Calculated properties

1. InGaZnO4 with an amorphous structure, In atom (bonded to 5 O at 2.08 to 2.29 Å), sample 1, generated by quenching, no defect introduced: r2SCAN (remark: such values missed their lab check, which had only other elements; a learned potential made the glass) ¹¹⁵In quadrupole coupling C_Q (eQV_zz/h) 266 MHz, electric field gradient asymmetry parameter 0.35
2. non-crystalline In–Ga–Zn oxide with [In]:[Ga]:[Zn] = 2:1:1, In atom (bonded to 6 O at 2.09 to 2.41 Å), sample 3, generated by quenching, no defect introduced: HSE06 on r2SCAN geometries (remark: such values missed their lab check, which had only other elements; a learned potential made the glass; the sign means little, as η is near 1) ¹¹⁵In quadrupole coupling C_Q (eQV_zz/h) -197 MHz
3. non-crystalline In–Ga–Zn oxide with [In]:[Ga]:[Zn] = 2:1:3, In atom (bonded to 6 O; 3.68 Å from the defect) at interstitial H (charge -1; as H on metal; nearest metals Zn at 1.6 Å, Zn at 1.7 Å, In at 2.9 Å, In at 3.1 Å and Zn at 3.3 Å): HSE06 on r2SCAN geometries (remark: such values missed their lab check, which had only other elements; a learned potential made the glass; usually not the lowest form at this charge; the sign means little, as η is near 1) ¹¹⁵In quadrupole coupling C_Q (eQV_zz/h) -172 MHz
4. non-crystalline In–Ga–Zn oxide with [In]:[Ga]:[Zn] = 4:1:1, In atom (bonded to 6 O; 3.81 Å from the defect) at an O vacancy (charge +2; the missing O was bonded to 3 In and 1 Zn; nearest metals In at 2.4 Å, In at 2.6 Å, Zn at 2.6 Å, In at 2.7 Å and In at 3.3 Å): LAK on r2SCAN geometries (remark: such values missed their lab check, which had only other elements; a learned potential made the glass) ¹¹⁵In quadrupole coupling C_Q (eQV_zz/h) 126 MHz